Calculated properties

ordered In0.25Ga0.75N in R3m, no. 160 / r2SCAN / G_VRH 88.20 GPa / Young's modulus (Voigt–Reuss–Hill average) 226.6 GPa / single-crystal elastic constant C11 315.4 GPa / single-crystal elastic constant C12 108.5 GPa / single-crystal elastic constant C13 90.06 GPa
BaLa2MgS5 in I4/mcm, no. 140 / PET-OMat-S (machine-learned potential) / G_VRH 28.08 GPa / Young's modulus (Voigt–Reuss–Hill average) 72.02 GPa / single-crystal elastic constant C11 89.04 GPa / single-crystal elastic constant C12 38.51 GPa / single-crystal elastic constant C13 34.98 GPa / single-crystal elastic constant C33 101.5 GPa
Pt2ScZn in P4/mmm, no. 123 / MACE-MPA-0 (machine-learned potential) / G_VRH 40.67 GPa / Young's modulus (Voigt–Reuss–Hill average) 111.9 GPa / single-crystal elastic constant C11 165.5 GPa / single-crystal elastic constant C12 153.3 GPa / single-crystal elastic constant C13 110.5 GPa / single-crystal elastic constant C33 285.7 GPa
AlB2O6Y in R-3, no. 148 / SevenNet-0 (machine-learned potential) / G_VRH 74.00 GPa / Young's modulus (Voigt–Reuss–Hill average) 191.6 GPa / single-crystal elastic constant C11 332.0 GPa / single-crystal elastic constant C12 116.9 GPa / single-crystal elastic constant C13 90.55 GPa / single-crystal elastic constant C33 194.8 GPa
NNbTa in P4/nmm, no. 129 / PET-OMat-S (machine-learned potential) / G_VRH 81.42 GPa / Young's modulus (Voigt–Reuss–Hill average) 220.2 GPa / single-crystal elastic constant C11 372.3 GPa / single-crystal elastic constant C12 196.8 GPa / single-crystal elastic constant C13 201.9 GPa / single-crystal elastic constant C33 299.3 GPa
Co2Ni2Pt3 in R3m, no. 160 / EAM (force field) / G_VRH 63.04 GPa / Young's modulus (Voigt–Reuss–Hill average) 171.2 GPa / single-crystal elastic constant C11 297.9 GPa / single-crystal elastic constant C12 162.3 GPa / single-crystal elastic constant C13 144.1 GPa / single-crystal elastic constant C33 313.1 GPa
CrF6Ga in P-3, no. 147 / MACE-MPA-0 (machine-learned potential) / G_VRH 46.86 GPa / Young's modulus (Voigt–Reuss–Hill average) 98.75 GPa / highest Gamma-point phonon wavenumber of the calculated cell 630.5 cm^-1 / ΔE relative to the R-3 configuration 1.283 meV per atom / Poisson's ratio νH in the Hill approximation 0.054 / longitudinal wave speed cL in a polycrystal 5.101 km s⁻¹
BS2SeY4 in Imma, no. 74, ordering with Imma symmetry, 62% of pairs unlike / PET-MAD-S 1.6 (machine-learned potential) / G_VRH 48.98 GPa / Young's modulus (Voigt–Reuss–Hill average) 123.2 GPa / highest Gamma-point phonon wavenumber of the calculated cell 324.4 cm^-1 / ΔE relative to the Cmmm configuration 124.8 meV per atom / Poisson's ratio νH in the Hill approximation 0.258 / longitudinal wave speed cL in a polycrystal 5.546 km s⁻¹
Co3Ti2Y in P4/mmm, no. 123 / MACE-MPA-0 (machine-learned potential) / G_VRH 46.25 GPa / Young's modulus (Voigt–Reuss–Hill average) 123.5 GPa / single-crystal elastic constant C11 209.2 GPa / single-crystal elastic constant C12 91.71 GPa / single-crystal elastic constant C13 75.33 GPa / single-crystal elastic constant C33 224.4 GPa
Ba2CdMg4Ni2Zn in P4mm, no. 99 / PET-OMat-S (machine-learned potential) / G_VRH 14.64 GPa / Young's modulus (Voigt–Reuss–Hill average) 38.79 GPa / single-crystal elastic constant C11 50.08 GPa / single-crystal elastic constant C12 28.01 GPa / single-crystal elastic constant C13 30.30 GPa / single-crystal elastic constant C33 55.23 GPa
Cd2ZnS2Te in P3m1 / LDA / G_VRH 18.01 GPa / Young's modulus (Voigt–Reuss–Hill average) 49.70 GPa / single-crystal elastic constant C11 94.27 GPa / single-crystal elastic constant C12 53.92 GPa / single-crystal elastic constant C13 51.44 GPa / single-crystal elastic constant C33 121.9 GPa
As2BiLa6P3 in C2/m, no. 12 / PET-OMat-S (machine-learned potential) / G_VRH 34.88 GPa / Young's modulus (Voigt–Reuss–Hill average) 88.01 GPa / Poisson's ratio νH in the Hill approximation 0.262 / longitudinal wave speed cL in a polycrystal 4.253 km s⁻¹ / vt (polycrystal) 2.417 km s⁻¹ / Debye temperature from elastic constants 258.1 K